Calculated properties

We ran HISS on the point defect Pd<sub>Zr</sub> in baddeleyite (ZrO<sub>2</sub>) (spin magnetic moments of 2 and 1 μB in charge states +2 and +1, respectively, metastable in charge state +1) (remark: the same atoms are lower as another defect; the host also self-traps holes; such values missed their lab check) and found that its vertical photoionization energy (hole release from charge +2) is 2.02 eV.
We ran DD-r2SCAN on N<sub>O</sub>-La<sub>Zr</sub> in ordered Hf<sub>0.5</sub>Zr<sub>0.5</sub>O<sub>2</sub> (Pc, no. 7) (alloy with ordered site occupancies, energetically preferred defect structure taken separately for each charge) (remark: not checked against measurements) and found that its relaxation volume (charge 0) is 12.6 Å³, its slope of the formation energy with tensile biaxial strain in the (001) plane (charge 0) is -198 meV/% and its slope of the formation energy with tensile strain under uniaxial stress along [100] (charge 0) is -90 meV/%.
We ran LC-ωPBE-D3(BJ)/SMD//B3LYP-D4 on Si-O bond breaking by H2O in the water-solvated Si(OH)<sub>2</sub>F-OSiH<sub>3</sub> cluster model of SiO<sub>2</sub> (associative pathway in pure water, 4 extra explicit H2O) (remark: this method missed its lab check; the change with temperature is unreliable) and found that its log10 of the Eyring rate per bond in s⁻¹ (80 °C, in pure water) is 2.8 and its log10 of the Eyring rate per bond in s⁻¹ (160 °C, in pure water) is 2.6.
When the reactant complex of the gas-phase abstraction Pt(MeCp)(CH3)3 + O → Pt(MeCp)(CH2)(CH3)2 + OH (triplet) is calculated with r2SCAN-D4//ωB97X-D3(BJ) (remark: not checked against measurements), the enthalpy at 298 K relative to the separated reactants is -105.7 kJ/mol.
When an added Ti atom in a-Si<sub>2</sub>N<sub>2</sub>O (defect charge +2, E<sub>F</sub> at mid-gap, mean over cells (lowest-energy site in each)) is calculated with DD-PBE0 on r2SCAN geometries (remark: not checked against measurements; a learned potential made the glass; the guest binds to a flaw of the glass in some cells; this method may prefer other sites), the solution energy (against a free Ti atom) is -4.23 eV.
When near-interfacial V_O in an amorphous La<sub>2</sub>O<sub>3</sub>/SiO<sub>2</sub> bilayer, both layers amorphous (4.0 Å from interface 2 in a-La<sub>2</sub>O<sub>3</sub>, coordinated by 4 La) is calculated with TASK (remark: one site in one model; shallow levels aren't counted; the defect moves or rebonds away from this site; a lower structure may be missing), the stable charge with the Fermi level at the VBM of amorphous La2O3 is 2 e and the stable charge with the Fermi level at the CBM of amorphous La2O3 is -2 e.
When the ligand transfer F* + Hhfac → hfac* + HF, which hands hfac to the added Al atom (originally bonded to 5 F) on α-AlF<sub>3</sub> (01-12) surface with one additional AlF<sub>3</sub> unit on it (A = 1.92 nm² per surface cell) is calculated with r2SCAN+rVV10, the O-Al distance at the transition state (a bond that the reaction forms) is 1.93 Å, the H-F distance at the transition state (a bond that the reaction forms) is 1.09 Å, the H-O distance at the transition state (a bond that the reaction breaks) is 1.28 Å, the F-Al distance at the transition state (a bond that the reaction breaks) is 1.88 Å and the lower bound on the transition state's imaginary frequency is 403 cm-1.
When Ge on Hf's site near the interface of monoclinic HfO2(001) on amorphous SiO2 (0.5 Å into monoclinic HfO<sub>2</sub> from interface 2, site bonded to 7 O) is calculated with DFT (r2SCAN) (remark: one site in one model; includes a wider rearrangement of the stack; involves a charge at which the stack's own anions bond to each other; the same calculation in HSE06 missed its lab check), the effective correlation energy U (charge +1) is -0.71 eV.